DFT results

A neutral N atom on Si's site in clean Si(001)-2x1 with its in-plane lattice constant changed by −3.0% (in-plane supercell area 2.22 nm²) was studied in HSE06-D3(BJ)//r2SCAN+rVV10 (remark: r2SCAN+rVV10 missed its lab check; includes a rearrangement of the surface; its electronic state is in doubt), where its E_seg(9→1), top layer, negative = favourable equals -2.12 eV, its segregation energy to the 3rd atomic layer from the 9th, between the dimer rows (negative = energetically favored) equals 0.22 eV, its ΔE(9→3) under a dimer row, negative when favorable equals -1.26 eV, its energy of the atom in the fourth layer between the dimer rows relative to the ninth layer equals 0.10 eV, its energy change on moving the atom from the ninth to the fourth layer, beneath a dimer row equals -1.15 eV and its E_seg, 9th → 6th layer (negative if favorable) equals 0.07 eV.
A neutral N atom on Ge's site in H-covered Ge(001)-2×1 (1.28 nm² cell) was studied in RPBE//r2SCAN+rVV10 (remark: r2SCAN+rVV10 missed its lab check; may include the trapping of the dopant's carrier), where its E_seg(9→1), top layer, negative = favourable equals -1.43 eV, its ΔE(9→3) under a dimer row, negative when favorable equals -0.45 eV, its energy change on moving the atom from the ninth to the fourth layer, beneath a dimer row equals -0.25 eV, its E_seg, 9th → 6th layer (negative if favorable) equals -0.02 eV and its surface segregation energy from atomic layer 9 to atomic layer 1 (top layer = 1), with the site's H displaced to the gas as ½ H₂, negative if favourable equals -1.17 eV.
A neutral Si atom on C's site in clean diamond(001)-2×1 (1.01 nm² cell) was studied in RPBE//r2SCAN+rVV10 (remark: r2SCAN+rVV10 missed its lab check; includes a rearrangement of the surface; its electronic state is in doubt), where its E_seg(9→1), top layer, negative = favourable equals -3.45 eV and its ΔE(9→3) under a dimer row, negative when favorable equals -1.46 eV.
Within HSE06-D3(BJ)//r2SCAN+rVV10, a neutral Pb atom on Si's site in clean Si(001)-2×1, calculated in a cell of four dimers (in-plane supercell area 1.18 nm²) (remark: r2SCAN+rVV10 missed its lab check) is found to have an E_seg(9→1), top layer, negative = favourable of -1.64 eV, an energy change on moving the atom from the ninth to the second layer of -0.34 eV, a segregation energy to the 3rd atomic layer from the 9th, between the dimer rows (negative = energetically favored) of -0.37 eV, a ΔE(9→3) under a dimer row, negative when favorable of -0.04 eV, an energy of the atom in the fourth layer between the dimer rows relative to the ninth layer of -0.28 eV and an energy change on moving the atom from the ninth to the fourth layer, beneath a dimer row of 0.17 eV.
Within HSE06-D3(BJ)//r2SCAN+rVV10, a neutral Te atom on Ge's site in clean Ge(001)-(2×1) surface (in-plane supercell area 1.28 nm²) (remark: r2SCAN+rVV10 missed its lab check; includes a rearrangement of the surface; may include the trapping of the dopant's carrier) is found to have an E_seg(9→1), top layer, negative = favourable of -3.40 eV.